| Formula | Space group | Functional | Bulk modulus K [GPa] |
|---|---|---|---|
| W12CrSc11O48 | P2/m, monoclinic | r2SCAN+U | 219 |
| TbAsS | Pnma, orthorhombic | DFT (r2SCAN) | 90 |
| Ti2Ni3Li5O10 | P-1, triclinic | r2SCAN+U | 135 |
| ordered Mg0.9375Cd0.0625 | P-6m2, hexagonal | DFT (r2SCAN) | 41 |
| K2CoV2O7 | P-421m | r2SCAN+U | 42 |
| Ir4Fe3 | I4/mmm, tetragonal | DFT (r2SCAN) | 255 |
| Na2SnC4O8 | C2/c, monoclinic | DFT (r2SCAN) | 27 |
| inverse trirutile Cr2TeO6 | - | DFT (r2SCAN) | 223 |
| AlTc2Zr3 | P4/mmm, tetragonal | DFT (r2SCAN) | 148 |
| K2Te3 | Pnma, orthorhombic | r2SCAN+rVV10 | 18 |
| Mo3TlSe3 | P6_3/m, hexagonal | DFT (r2SCAN) | 41 |
| Rh4Zn3Al | I4/mmm | DFT (r2SCAN) | 201 |